First-principles data

AbbA BcA SnSSe/GaSe bilayer, SnSSe on top with its S plane facing GaSe, then Sn, then Se, bottom-up stacking notation, uppercase anions, strained into a commensurate 1×1 cell; r2SCAN+rVV10 (remark: not checked against measurements); interlayer spacing between the facing atomic planes 3.146 Å; electrostatic potential step (vacuum above minus below) 196.9 mV; interlayer shear mode of rigid layers 15.5 cm-1; interlayer breathing mode of rigid layers 27.0 cm-1; electron transfer from the lower layer to the upper 3.60 ×10¹² cm⁻²
bilayer of SnSSe (Se-Sn-S from the bottom) on SnSSe (S-Sn-Se from the bottom) in AbC AcB stacking, stacking notation starts at the bottom, capitals mark anions; LDA (remark: not checked against measurements); interlayer spacing between the facing atomic planes 2.822 Å; electrostatic potential step (vacuum above minus below) 17.1 mV; interlayer shear mode of rigid layers 21.5 cm-1; interlayer breathing mode of rigid layers 32.1 cm-1; mean electrostatic potential at the upper layer's atoms minus the lower's 18.4 mV
bilayer of MoSiGeN4 (N-Si-N-Mo-N-Ge-N from the bottom) on WSi2N4 in AbBcBbA BaAcAaB stacking, bottom-up stacking notation, uppercase anions, strained into a commensurate 1×1 cell; rev-vdW-DF2 (remark: not checked against measurements); interlayer spacing between the facing atomic planes 2.875 Å; electrostatic potential step (vacuum above minus below) -568.7 mV; interlayer shear mode of rigid layers 22.3 cm-1; interlayer breathing mode of rigid layers 30.2 cm-1
parallel bilayer of H-WTe2 on GaS in AbbA BcB stacking, bottom-up stacking notation, uppercase anions, strained into a commensurate 1×1 cell; LDA (remark: not checked against measurements); interlayer spacing between the facing atomic planes 3.271 Å; electrostatic potential step (vacuum above minus below) -18.0 mV; interlayer shear mode of rigid layers 13.4 cm-1; interlayer breathing mode of rigid layers 25.0 cm-1